Calculated properties

r2SCAN+U predicts that NiGeTaO$_{6}$ in P4$_{2}$nm has a heat of formation of -2.1 eV/atom.
r²SCAN predicts that CsPtSn2 in Cmcm has a heat of formation of -0.5 eV/atom.
r2SCAN+U+rVV10 predicts that MoAs2O7 in P21/c has a heat of formation of -1.5 eV/atom.
r2SCAN+rVV10 gives Ac2AgUS6 in R3 a heat of formation of -1.8 eV/atom.
r²SCAN predicts that Ca$_{2}$PbSi$_{3}$O$_{9}$ in P-1 has a heat of formation of -3.0 eV/atom.
r2SCAN+rVV10 gives SrSnSeS in Pmm2 a heat of formation of -1.4 eV/atom.
r²SCAN gives HfZr$_{2}$Zn$_{2}$ intermetallic in P4/mbm a heat of formation of -0.2 eV/atom.
r²SCAN gives IrAg2Zn5 in I4/mmm a heat of formation of -0.1 eV/atom.
r2SCAN+U gives MnFe2Ti3(PO4)6 in P1 a heat of formation of -2.6 eV/atom.
r2SCAN+U predicts that Mn$_{3}$Fe(PO$_{4}$)$_{6}$ in R3 has a heat of formation of -2.0 eV/atom.
r²SCAN gives YBi$_{2}$IrO$_{8}$ (yttrium bismuth iridium oxide) in Cmmm a heat of formation of -1.5 eV/atom.
r²SCAN predicts that CrFe intermetallic in Cmme has a heat of formation of 0.2 eV/atom.
r²SCAN predicts that Ti$_{2}$TaMo$_{2}$ intermetallic in R-3m has a heat of formation of -0.1 eV/atom.
r2SCAN+rVV10 predicts that C$_{2}$H$_{4}$N$_{5}$NaO$_{6}$ in C2/c has a heat of formation of -0.5 eV/atom.
r²SCAN gives Cu2Sn3 in P63/mmc a heat of formation of 0.1 eV/atom.
r²SCAN predicts that La$_{2}$Sn$_{3}$ intermetallic in P4/mbm has a heat of formation of -0.8 eV/atom.